Calculated properties

With DFT-PBEsol, we obtain for a N atom occupying an O lattice site in BaSrNb2O6 in I4/mmm, tetragonal (substitution level 1/18) a substitution energy E_sub of 2.47 eV. With DFT (LDA), we obtain for the (11-20) surface of CuPt-ordered GaAlAs2 in R3m (8.0 Å film) (remark: doubtful: it includes the strain energy of another functional's geometry) a surface energy γ of 0.87 J m-2. With vdW-DF-cx, we obtain for neutral B on the As site (site 3 of 4) in GaB5As6 in Pmm2, orthorhombic (vs. pure elements, 24 atoms/cell) (remark: doubtful: it includes the strain energy of another functional's geometry) a formation energy of 2.10 eV. With DFT-PBE, we obtain for a neutral As vacancy (site 2 of 7) in In5Al2As7 in Cm (42-atom cell) (remark: doubtful: the moment doesn't fit the electron count, so bands are partly filled on this k-mesh) a total magnetic moment per cell of 0.556 Bohr magnetons and a maximum local spin moment of 0.055 Bohr magnetons.